ωB97M-V/SMD//B3LYP-D4 gives the transition state in the aqueous oxidation of the Al-Sb bond of Al(OH)2(H2O)-SbH2 (a cluster model of AlSb) by Br2 (3 further explicit waters, etchant at 1 mol/L, one-step oxidation; at this point: Sb-Br forms, Al-Sb breaks and Br-Br breaks) a WBI(Al–Sb_leaving) of 0.27, a charge of the central Al in Knizia's intrinsic atomic orbital scheme of 1.47 e and a q_IAO(leaving Sb) of -0.47 e.